Computed values

Formula, System, Method, Result
"Ru (0001), bare", "reaction Ru(EtCp)2 → C14H17Ru* + H* (by C-H scission; Ru(EtCp)2 = bis(ethylcyclopentadienyl)ruthenium) at a full inhibitor layer of pentanenitrile (bound by BuCN → C5H8N* + ½ H2; 2.5 per nm²), less one molecule per cell,, 1.57 nm² cell", r²SCAN+rVV10, interatomic distance between the reacting carbon and hydrogen atoms at the transition state 1.47 Å; interatomic distance between the reacting hydrogen and ruthenium atoms at the transition state 1.74 Å; interatomic distance between the reacting carbon and ruthenium atoms at the transition state 2.22 Å
"W (110), bare", "reaction Hf(NMe2)4 → C8H23HfN4* + H* (by C-H scission; Hf(NMe2)4 = tetrakis(dimethylamido)hafnium) at a full inhibitor layer of hexafluoroacetylacetone (enol) (bound by Hhfac → C5HO2F6* + ½ H2; 2.0 per nm²), less one molecule per cell,, 1.48 nm² cell", r²SCAN+rVV10, interatomic distance between the reacting carbon and hydrogen atoms at the transition state 1.21 Å; interatomic distance between the reacting hydrogen and tungsten atoms at the transition state 1.91 Å; interatomic distance between the reacting carbon and tungsten atoms at the transition state 2.54 Å